Computed values

HSE06 with spin–orbit coupling gives electrons in Ruddlesden-Popper Zr3Ba4S10 (I4/mmm) a Seebeck coefficient at 300 K (doping 1e+18 per cm³) of -436 μV/K, a Seebeck coefficient at 300 K (doping 1e+19 per cm³) of -240 μV/K and a Seebeck coefficient at 300 K (doping 1e+20 per cm³) of -65 μV/K.
HSE06 with spin–orbit coupling gives holes in CaGeN2 (I-42d) a Seebeck coefficient at 300 K (doping 1e+18 per cm³) of 495 μV/K, a Seebeck coefficient at 300 K (doping 1e+19 per cm³) of 300 μV/K, a Seebeck coefficient at 300 K (doping 1e+20 per cm³) of 126 μV/K and a Seebeck coefficient at 300 K (doping 1e+21 per cm³) of 44 μV/K.